{"formula": "rutile VO2", "sg": "P42/mnm", "case": "+2% uniaxial strain along [110], other dimensions held", "xc": "BEEF-vdW", "net moment [μB per atom]": 0.33}
{"formula": "Cd1 Mg1 O3 Zn1", "sg": "P3m1, #156", "case": "at 5 GPa", "xc": "PET-MAD-S 1.6 (machine-learned potential)", "volume [Å³ per atom]": 12.7}
{"formula": "Ga3 Hg3 I3 Se1 Te2", "sg": "P31m, #157", "xc": "rVV10", "bulk modulus [GPa]": 24}
{"formula": "AgAlSe₂ (silver aluminum selenide)", "sg": "R3̄m, #166", "xc": "PBEsol", "remark": "without LO-TO splitting", "top optical phonon [cm⁻¹]": 372}
{"formula": "Ag4CuAl5", "sg": "P4/mmm", "case": "on the lattice of Ru4CuAl5", "xc": "HSE06", "theoretical band gap [eV]": 0.00}
{"formula": "GaSb3Se4Te2", "sg": "R3m", "xc": "optB88-vdW", "theoretical band gap [eV]": 0.00}
{"formula": "H-phase Ti₂AlN", "case": "-0.5% biaxial strain in the (0001) plane", "xc": "CHGNet 0.3.0 (machine-learned potential)", "remark": "without LO-TO splitting", "top optical phonon [cm⁻¹]": 554}
{"formula": "Na2 O3 Pd1", "sg": "C2/m, #12", "xc": "r2SCAN", "volume [Å³ per atom]": 11.0}